Computed values

formula; symmetry; theory; magnetic moment [μ_B/atom]
tetragonal U2SbN2; I4/mmm; HISS; 0.65